Calculated properties

Q: What does DLPNO-CCSD(T)/CBS//B3LYP-D4 plus ωB97M-V/SMD solvation give for the aqueous cleavage of the Si-Si bond of Si(OSiH3)(SiH3)(OH)-SiH3 (a cluster model of silicon with oxygen) by F⁻ (3 further explicit waters, etchant at 1 mol/L, associative path) (remark: this method missed its lab check; no saddle was found, so a constrained structure stands in for it; in ωB97M-V/SMD it lies below a neighboring minimum, so is no barrier from that side)?
A: The activation free energy from the separated reactants to the first transition state (Si–F bond formation) at 25 °C is 28.5 kJ/mol.

Task: estimate the PBEsol on HSE06 geometries result for an O vacancy with added 2 F (charge 0; 0.7 Å into the amorphous In3GaZn2O8 from the interface; nearest its centre are F at 1.2 Å, F at 1.2 Å and Al at 1.5 Å) in a stack of amorphous In3GaZn2O8 with an amorphous Al2O3 overlayer (remark: atoms' shifts narrowly missed their lab check; one small model of the interface).
Answer: defect-induced initial-state ΔEB(Al 2p) for one atom at a distance of 1.5 Å from the defect center 0.26 eV, defect-induced initial-state ΔEB(O 1s) for one atom at a distance of 2.4 Å from the defect center 0.69 eV, defect-induced initial-state ΔEB(Ga 2p) for one atom at a distance of 2.4 Å from the defect center 0.23 eV, defect-induced initial-state ΔEB(In 3d) for one atom at a distance of 2.6 Å from the defect center 0.11 eV, defect-induced initial-state ΔEB(O 1s) for one atom at a distance of 2.7 Å from the defect center -0.32 eV and average initial-state O 1s BE shift due to the defect for the 2 atoms in the lower-valued of 2 groups 2.9 Å from its center -0.57 eV